First-principles data

According to DFT (PBEsol), AgCoRhF6 [P312] has a net magnetic moment of 0.33 μB/atom.

According to BEEF-vdW, Ru₅Sn₂Si [I4/mmm, no. 139] has a net magnetic moment of 0.00 μB/atom.

At the vdW-DF-C09 level, Fe₃Pt₂ [P6₃/mmc, no. 194] shows a net magnetic moment of 1.98 μB/atom.

According to WC, CoPtCuAl₃ [Pmm2, no. 25] has a net magnetic moment of 0.23 μB/atom.

According to HISS, MoCrSb₄ [Cm, no. 8] ((001) plane strained biaxially by -1.2%) has a net magnetic moment of 0.00 μB/atom.

When unstrained MnSi (P213) is measured, the saturation moment per atom is 0.2 μB (magnetization measurement). At the DFT (r2SCAN) level, B20 manganese silicide (under uniaxial strain of +1.5% in the [001] direction) shows a net magnetic moment of 1.04 μB/atom.

According to DFT (r2SCAN), CrPd₂Ag [P4/mmm, no. 123] (under 16 GPa) has a net magnetic moment of 0.90 μB/atom.

According to DFT-LDA, SnReMoS₆ [P3m1, no. 156] has a net magnetic moment of 0.06 μB/atom.

According to DFT (PBEsol), Co₂Fe₄Ni₃ [C2/m, no. 12] has a net magnetic moment of 1.65 μB/atom.

According to DFT (r2SCAN), Co₂PtCu₈ [C2/m, no. 12] has a net magnetic moment of 0.35 μB/atom.

At the HSEsol level, KMoBr₆ [R3̄m, no. 166] (same cell size and shape as RbMoBr₆) shows a net magnetic moment of 0.12 μB/atom.

At the hybrid DFT (HSE06) level, Mg2Mn4Se4TeS [Cm] shows a net magnetic moment of 1.67 μB/atom.

In the lab, BiFeO3 (perovskite) shows a saturation moment per atom of 0.01 μB (in a saturating field, 5 K, weak ferromagnetism of canted antiferromagnet, epitaxial film, SQUID magnetometry). At the MS-PBEl level, orthorhombic bismuth iron oxide (under 6 GPa) (remark: not the ground state; doubtful: the run may have ended in a false, metastable or unconverged electronic or spin state) shows a net magnetic moment of 0.60 μB/atom.

At the hybrid DFT (HSE06) level, Ta2Mn3Al [P4/mmm] (-3.6% biaxial strain in the (110) plane) shows a net magnetic moment of 0.32 μB/atom.

At the DFT (r2SCAN) level, RaMnTeO₆ [P312, no. 149] (under 6 GPa) shows a net magnetic moment of 0.33 μB/atom.

According to HISS, Ti₄CoCu₈Al₃ [P4/mmm, no. 123] (+1.6% equibiaxial strain in (001), other strain components zero) (remark: doubtful: the cells may be in different spin or electronic states, so their differences needn't come from the stated change) has a net magnetic moment of 0.43 μB/atom.

At the mBEEF level, Pb₂FeTaO₆ (lead ferrotantalate) [Pmm2, no. 25] (remark: not the ground state) shows a net magnetic moment of 0.50 μB/atom.

At the DFT (PBEsol) level, UPt₂Si₂ [I4/mmm, no. 139] shows a net magnetic moment of 0.00 μB/atom.

At the DFT (PBEsol) level, Cr₅Ir [P4/mmm, no. 123] ((100) plane strained biaxially by -3%) shows a net magnetic moment of 0.00 μB/atom.

At the rev-vdW-DF2 level, Cr2SSe2 [R-3m] shows a net magnetic moment of 1.20 μB/atom.

According to DFT (r2SCAN), MgMnSn [P4/nmm, no. 129] (ferromagnetic) has a net magnetic moment of 1.13 μB/atom.

At the BLYP+U level, ZnCdMnNbO6 [P1] (spins ferromagnetic) shows a net magnetic moment of 0.40 μB/atom.

According to DFT (PBEsol), U₃RuRh₂Sn₃ [P6̄, no. 174] ((0001) plane strained biaxially by +0.5%) has a net magnetic moment of 0.61 μB/atom.

According to hybrid DFT (HSE06), V₆AlSn [Pm3̄, no. 200] has a net magnetic moment of 0.36 μB/atom.

According to N12, WV₂S₂Se₄ [P3m1, no. 156] (strained +1.5% in shear between [112̄0] and [11̄00]) has a net magnetic moment of 0.14 μB/atom.

At the hybrid DFT (HSE06) level, GdSc₂ZnN [P4/mmm, no. 123] (under 2.5 GPa) shows a net magnetic moment of 1.46 μB/atom.

At the DFT (r2SCAN) level, Mn₃Fe₇Pt₂Pd₂ [P4mm, no. 99] (remark: not the ground state) shows a net magnetic moment of 2.27 μB/atom.

According to DFT (PBEsol), MnFeGe [Pmmn, no. 59] (under 4 GPa) has a net magnetic moment of 1.55 μB/atom.

At the DFT (PBEsol) level, Sc₂Fe₂CoAl [C2/m, no. 12] ((100) plane strained biaxially by +2%) shows a net magnetic moment of 0.56 μB/atom.

According to DFT (PBEsol), Mo₃MnIn₂C₂ [P3m1, no. 156] has a net magnetic moment of 0.21 μB/atom.

According to LAK, Sc2CrAu9 [P4/mmm] has a net magnetic moment of 0.39 μB/atom.

At the PBEsol+SOC level, NiPO₄ (nickel(III) phosphate) [I4₁/a, no. 88] (under 6 GPa) shows a net magnetic moment of 0.47 μB/atom.